First-principles data

r²SCAN+rVV10 predicts that the (101) surface of Pd21Ge8 (I41/a) has a work function of 4.75 eV.
r2SCAN gives Ba₂PdGa₇(110) surface (P4mm) a surface energy of 0.82 J/m².
r²SCAN, with independent particles gives Y₂CoRu₃Si₄ (P4̄m2) a film's extinction coefficient k at 365 nm of 1.83 and a film's refractive index n at 365 nm of 2.42.
r²SCAN+rVV10 predicts that the (110) surface of Rb2HgSnTe4 (I-42m) has an ionization energy of 3.40 eV.
r2SCAN gives Ca₂Pt₂Ge(110) surface (C2/c) a surface energy of 1.00 J/m².
HSE06 predicts that NiSeO₄ (nickel(II) selenate) (Cmcm) (remark: with a line 78% as strong at 916 cm⁻¹) has a frequency of the strongest Raman line in HSE06 of 822 cm⁻¹.
r2SCAN gives Ag₄Mn₃O₈ (R32) a magnetic moment of 0.60 μB per atom.
r²SCAN+rVV10 predicts that Rh₂InAs (P2₁) has a bulk modulus of 127 GPa.
r²SCAN+U predicts that Gd3CuO6 (R-3) has a bulk modulus of 133 GPa.
r²SCAN+rVV10 predicts that Bi3SbSe6 (P21/m) has a shear modulus of 15 GPa and a Young's modulus of 39 GPa.
r²SCANh predicts that AlTi2O5 (Cmcm) has a volume of 10.8 Å³ per atom.
r2SCAN gives Ta₃Nb₂B₆ (Cmmm) a computed band gap of 0.00 eV.